Calculated properties

The point defect N_{i} in 3C-SiC [F-43m] (spin state with total moment 1 μB for defect charge +2 and 0 μB for defect charge +1) was studied in HISS + one-dimensional multiphonon theory with HSE06 coupling (remark: the spin is unsure; other routes probably dominate; such values missed their lab check badly, and real capture can be far faster), where its electron capture cross section by direct multiphonon emission at 300 K for the defect in charge state +2 equals 2.1e-24 cm² and its direct nonradiative multiphonon hole capture cross section at T = 300 K, initial charge state +1 equals 2.3e-19 cm².
Within rev-vdW-DF2, AlH3I adsorbed on Al-terminated D023-ZrAl3(110) (remark: this method missed its lab check) is found to have a formation energy E_f with respect to solid aluminum and gaseous HI and H2 of -2.44 eV.
The point defect Fe_{i} in Al8SbAs7 [F-43m] (chemically ordered alloy, elemental reservoirs (Δμi = 0 for all species)) was studied in HSE06 (remark: a lower state may be missing; a hybrid suits this metal reservoir poorly; not checked against measurements), where its defect formation energy with EF halfway between the VBM and CBM equals 1.34 eV, its preferred defect charge q with the electron chemical potential at mid-gap equals 1 e, its defect formation energy ΔHD,q (q = +2, EF = EV) equals 0.44 eV, its defect formation energy ΔHD,q (q = +1, EF = EV) equals 0.51 eV and its defect formation energy ΔHD,q (q = 0, EF = EV) equals 2.16 eV.
the reaction (CH3)3CNH2* → CH3C(CH2)(CH3)NH2* + H* on Mo(110) precovered with 2.3 (Cp) per nm² (1.75 nm² cell) was studied in r2SCAN+rVV10//rev-vdW-DF2 (remark: the same calculation in rev-vdW-DF2 missed its lab check on clean surfaces' barriers), where its activation energy (Ea) relative to the adsorbed reactant state equals 0.75 eV.
Within PBE0-D3(BJ)//ωB97X-D3(BJ), the gas-phase protolysis Pt(CH3)(cod)F + HF → Pt(cod)F2 + CH4 (cod: 1,5-cyclooctadiene) (remark: the same calculation in ωB97M-V missed its lab check on activation energies) is found to have a ΔH‡(298 K) relative to separated reactants on the singlet surface of 113.7 kJ/mol.
In at the fcc Ir Σ5 (310)[001] symmetric tilt GB (solute swapped for an Ir atom 0.6 Å from the plane of the boundary, one per 0.94 nm² of boundary area) was studied in r2SCAN (remark: this method missed its lab check), where its segregation energy ΔE_seg from a bulk Ir substitutional site (negative if bound) equals -0.51 eV.
atomic N adsorbed on bare tetragonal W2N(001), of the β-Mo2N type (coverage 0.68 per nm²) was studied in r2SCAN+rVV10 (remark: the surface is metastable, as it has a lower form), where its shortest interfacial N-W bond, adsorbate N to substrate W equals 1.96 Å.
Cl* on I-precovered, Ni/Si-terminated NiSi(111) (5.2 I/nm²) (in-plane cell area 1.16 nm²) was studied in RPBE//rev-vdW-DF2 (remark: the same calculation in rev-vdW-DF2 missed its lab check on clean surfaces; the layer rearranges into a higher form than its reference, and a lower one may exist), where its adsorption energy E_ads (negative = bound) equals -2.33 eV and its change in adsorbate binding energy from the clean surface (positive = weakened, negative = strengthened) equals 1.11 eV.
gaseous Ta(CH2SiMe3)Cl4⁻ (doublet, anion of: tetrachloro(trimethylsilylmethyl)tantalum) was studied in ωB97X-D3(BJ), where its Ta–C distance (center to ligand) equals 2.128 Å, its min. Ta-Cl distance (centre to ligand) equals 2.348 Å, its longest Ta–Cl distance from the central atom to a ligand equals 2.417 Å, its smallest angle subtended at tantalum by its carbon and chlorine neighbours equals 90 °, its largest carbon–tantalum–chlorine bond angle equals 117 ° and its smallest angle between two Ta–Cl bonds at the same Ta atom equals 90 °.
an extra Ir atom in amorphous La2Si2O7 (mean over cells' lowest sites) was studied in r2SCAN+rVV10 on r2SCAN geometries (remark: not checked against measurements; a learned potential made the glass), where its (3+/2+) CTL above the VBM equals 1.21 eV, its (2+/1+) CTL above the VBM equals 1.84 eV, its (1+/0) CTL above the VBM equals 2.69 eV and its acceptor ionization energy (0/1-) equals 2.98 eV.
Within r2SCAN, the recoil ejection of H from the surface of Si(111):H (1 H per top Si) + 0.9 HF/nm² (hydrogen at a depth of 0.69 Å from the slab's highest atom, attached through 1 H–Si bond, recoiling perpendicularly outward, 0 K, 1.15 nm² cell) (remark: Bader's method divides the host's own bonds unreliably) is found to have an average net atomic charge (Bader) per Si atom bonded to it before the recoil is applied of 0.69 e.
Within r2SCAN+rVV10, the etch step (*Si)2GeCl2 + HCl(g) → (*Si)GeCl3 + *SiH (HCl breaking the Ge-Si back bond; once the site has reacted with 1 HCl) on Cl/Si0.5Ge0.5(100)-(2×1) at a coverage of one Cl on each dimer atom (1.22 nm² slab cell, reaction at the Ge with starting bonds of 2.17 and 2.19 Å to Cl and 2.41 and 2.43 Å to Si, of which the 2.43 Å one is cleaved) (remark: includes the strain of a crowded layer; one random arrangement of the alloy) is found to have a Ge-Cl distance at the transition state (a bond that the reaction forms) of 2.51 Å, a Si-H distance at the transition state (a bond that the reaction forms) of 1.96 Å, a scissile Cl–H bond length in the transition structure of 1.43 Å, a scissile Ge–Si bond length in the transition structure of 3.22 Å and a TS imaginary frequency (lower bound) of 465 cm-1.
Within harmonic transition-state theory on optB88-vdW//rev-vdW-DF2, the reaction Ni(iPr-dad)2* → Ni(iPr-dad)* + iPr-dad* on Ni(111) (iPr-dad: 1,4-diisopropyl-1,4-diazabutadiene) (remark: the same calculation in rev-vdW-DF2 missed its lab check on barriers; the barrier may be far too high, as the path may not begin at the reactant's lowest pose; DFT didn't follow the whole path) is found to have a log10 k_fwd (s⁻¹) at 200 °C of -2.6, a log10 k_fwd (s⁻¹) at 300 °C of 0.4, a log10 k_fwd (s⁻¹) at 400 °C of 2.6, a 300 °C reverse rate constant per site at unit coverages, log10(k/s⁻¹) of -7.4 and a log10 of the fraction of gas-phase collisions with the surface that lead to reaction at 300 °C of 0.0.
One impact of a neutral 50 eV Ar atom on MgO(100) surface without adsorbates (incident along the normal, on a line that passes 0.62 Å from O at the top and 1.48 Å from Mg at the top, slab at 0 K) was studied in r2SCAN (remark: not checked against measurements; one trajectory, not a mean), where its net energy change of the relaxed slab plus any departed species at rest, relative to the pristine slab and the free projectile equals 13.44 eV.
Within ωB97M-V/SMD//B3LYP-D4, the aqueous cleavage of the Si-N bond of Si(OSiH3)2(NH2)-NHSiH3 (a cluster model of silicon oxynitride) by OH⁻ with N(CH3)4⁺ (3 further explicit waters, etchant at 1 mol/L, its parts already together, associative path) (remark: this method missed its lab check) is found to have a reactant complex (RC) electronic energy relative to infinitely separated reactants of -44.0 kJ/mol, an electronic energy of the first transition state (Si-O bond formation) relative to the separated reactants of -33.6 kJ/mol, an electronic energy of the intermediate adduct with respect to the isolated reactants of -90.8 kJ/mol, an E_elec of transition state TS2 (Si–N cleavage with 2-fold H transfer) relative to the sum of the isolated reactant energies of -45.4 kJ/mol and an electronic energy of the post-reaction complex with respect to the separated reactants of -113.1 kJ/mol.
Within collision-limit rate theory on PBE0-D3(BJ)//ωB97X-D3(BJ), the gas-phase ligand exchange ScCl3 + Ga(CH3)3 → Sc(CH3)Cl2 + Ga(CH3)2Cl (remark: not checked against measurements; no saddle was found, and the real rate may be far lower) is found to have a decadic logarithm of an upper limit on the reaction rate constant in cm³ per molecule per second at 100 °C in the high-pressure limit of -17.4, a decadic logarithm of an upper limit on the reaction rate constant in cm³ per molecule per second at 200 °C in the high-pressure limit of -15.4, a decadic logarithm of an upper limit on the reaction rate constant in cm³ per molecule per second at 300 °C in the high-pressure limit of -14.1 and a decadic logarithm of an upper limit on the reaction rate constant in cm³ per molecule per second at 400 °C in the high-pressure limit of -13.2.
Cl on O's site in amorphous Ga-Zn oxide (Ga:Zn = 2:1) (at an O site originally bonded to Ga at 1.82 Å, Ga at 1.84 Å, Zn at 1.95 Å, Fermi level at the conduction band minimum, against ½Cl2 and ½O2) was studied in DD-PBE0 (remark: a learned potential made the glass; not checked against measurements; one site in one model), where its E^f (q = +1) equals 3.13 eV.
an extra Ru atom in amorphous GeO2 (mean over cells' lowest sites) was studied in DD-PBE0 on r2SCAN geometries (remark: not checked against measurements; a learned potential made the glass), where its (3+/2+) CTL above the VBM equals 2.43 eV, its (2+/1+) CTL above the VBM equals 4.50 eV, its (1+/0) CTL above the VBM equals 5.25 eV and its acceptor ionization energy (0/1-) equals 5.43 eV.
An ordered monolayer of the sulfonic acid C10H5F17O3S (R-SO3H → RSO3* + H*, R = 1H,1H,2H,2H-perfluorodecyl, H* on a surface anion) on clean (-111) surface of monoclinic ZrO2 (3.38 × 10¹⁴ molecules/cm², 3 per cell) was studied in rev-vdW-DF2 (remark: this kind of calculation missed its lab check; such changes were mostly too negative), where its work function shift ΔΦ on coating (vacuum-level step, excluding band bending) equals 0.66 eV.
Si–Ge oxidation by HO2⁻(aq) in SiGe modeled as the Si(OH)3-Ge(SiH3)3 cluster (reactants plus 3 explicit H2O, etchant conc. 1 M, multistep oxidative route) was studied in ωB97M-V/SMD//B3LYP-D4 (remark: this method missed its lab check), where its electronic energy of the post-reaction complex with respect to the separated reactants equals -522.2 kJ/mol.
substitutional Sb on the Ti site in amorphous TiB2 (mean value over the sites sampled) was studied in r2SCAN (remark: not checked against measurements; a learned potential made the glass; some hops differ from the host atom's; only 2 sites gave a value; sites were chosen for an easy hop of the host's atom), where its binding energy to a neighboring Ti vacancy (positive = attractive) equals 0.83 eV and its vacancy-hop activation energy relative to Ti self-diffusion (migration barrier difference minus binding energy) equals -1.03 eV.
Within r2SCAN, F_i in a-In-Ga-Zn-O (In:Ga:Zn = 1:2:1) (EF − E_CBM = 0, Δμ = 0 with respect to ½F2) (remark: a learned potential made the glass; not checked against measurements) is found to have a std. dev. of formation energy over sites, q = -1 of 0.26 eV.
A surface Al atom (bonded to 3 N, and to N of the adsorbate; level with the adsorbate-free surface's top heavy atom) beside reacted SiH3(NiPr2) (split into C6H16NSi (on Al and N) and H (on Al)) on bare (10-10) face of AlN (coverage 1.08 × 10¹⁴ cm⁻²) was studied in PBEsol ΔSCF on r2SCAN+rVV10 geometries (remark: its lab check passed, but had no case like this; other products may be lower), where its Al 2p3/2 BE shift from the substrate signal equals 0.34 eV.
Within harmonic transition-state theory on optB88-vdW//rev-vdW-DF2, the reaction SiCl2OH* → SiCl2* + OH* on Mo/Si-terminated tetragonal MoSi2(110) (remark: the same calculation in rev-vdW-DF2 missed its lab check on barriers) is found to have a 300 °C reverse rate constant per site at unit coverages, log10(k/s⁻¹) of 11.1.